formula; space group; system; theory; quadrupole coupling eQVzz/h of ¹⁴N [MHz]; net spin on the atom (in its Voronoi cell) [electrons]
monoclinic HfO₂; P2₁/c, no. 14; Ti incorporated on the Hf sublattice next to N incorporated on the O sublattice (Ti_Hf–N_O), charge +2, spin 1/2, on the O site with 3 Hf at a mean 2.08 Å, about C1 symmetry, nucleus: N with 1 O at 1.37 Å, 1 Ti at 2.01 Å and 1 Hf at 2.34 Å, part of the defect and with the most spin; r2SCAN on HSE06 geometries; -5.84; 0.774
wurtzite AlN; P63mc; Ge on Al's site next to a vacancy of Al, charge +1, spin 3/2, about Cs symmetry, nucleus: N with 3 Al at 1.88 Å, 3.48 Å from the atom with the most spin; r2SCAN on HSE06 geometries; 5.17; 0.774
beta-Si₃N₄; -; Pd incorporated on the Si sublattice (Pd_Si), charge -2, spin 1, about Cs symmetry, nucleus: N with 3 Si at 1.74 to 1.76 Å, 3.0 Å from the atom with the most spin; r2SCAN on HSE06 geometries; -2.23; 0.035
Si2N2O; Cmc21; Mn on Si's site, charge -2, spin 5/2, about C1 symmetry, nucleus: N with 2 Si at 1.64 Å and 1 Mn at 2.02 Å, 2.02 Å from the atom with the most spin; r2SCAN on HSE06 geometries; 1.19; 0.082
h-BN; -; Be incorporated on the B sublattice (Be_B), at the measured lattice, charge 0, spin 1/2, about C2v symmetry, nucleus: N with 2 B at 1.41 Å and 1 Be at 1.54 Å, 2.69 Å from the atom with the most spin, mean of 2 alike; r2SCAN on HSE06 geometries; -2.41; 0.067